rhombohedral ZnInGaO₄ (R3m), substitutional Ag on the Ga site, ordered host, defect in charge state 0 by HSE06 hybrid DFT (remark: its small supercell probably lowers the symmetry) → dNN(Ag–O) 1.96 Å, bond-stretching force constant k between Ag and its nearest O neighbor 13.2 eV/Å², Ag–O distance to the 2nd nearest O atom 1.97 Å, k_stretch(Ag–O) for the 2nd closest O atom to Ag 12.3 eV/Å², d(Ag–O) for the 3rd–4th nearest O atoms 2.10 Å, spring constant for stretching between silver and the 3rd to 4th closest oxygen atoms 4.8 eV/Å²